Computed values

Crystal & Space group & Case & Theory & Remark & Result \\
\hline
gaseous ReBr⁻ & - & anion of: rhenium monobromide & ωB97M-V//ωB97X-D3(BJ) & - & spin multiplicity of the ground state 6 \\
Y substituting for Hf paired with an O vacancy at the 180° domain wall on (100) in polar orthorhombic (Pca2₁) Hf₀.₅Zr₀.₅O₂ & - & tetragonal pattern inverted, polar layers in registry, alternating-layer cation order along c, q = +1, defect sites (0, 0, 0) and (0.25, -0.25, -0.25) in the nonpolar reference cell, 3-coordinate O site, 1 complex per 51 Å² of DW & LDA on r2SCAN+rVV10 geometries & not checked against measurements; the defect changes its form as the wall passes; a layer can be half reversed, so the wall's places are only nominal; a lower state, in which the wall leaves or distant rows reverse, isn't counted; the wall slides freely from some places; the wall is held partway through a step, so it depends on the defects' spacing; uncorrected for its images' field, which can attract the wall & Eb to the domain wall (positive if attractive) 0.858 eV \\
CH₃CCHC* dissociation to CH₂CCHC* + H* at the (101̄1) surface of ruthenium & - & - & r2SCAN+rVV10//rev-vdW-DF2 & not checked against measurements & ΔE_rxn (species adsorbed separately) -0.31 eV \\
orthorhombic Ba₂BiSb₂ & No. 71 & r²SCAN geometry, a < b < c setting & r2SCAN + spin-orbit coupling + Boltzmann transport with a constant mean free path & the same calculation in r2SCAN missed its lab check; without dispersion, so weakly bound layers or chains may lie too far apart; so anisotropic that a polycrystal's value can lie far from the mean & apparent carrier concentration from the magnitude of the mean Hall coefficient at 295 K 0.940 ×10²² cm⁻³; 295 K Hall mobility per nm of MFP 2.14 cm²/(V s) \\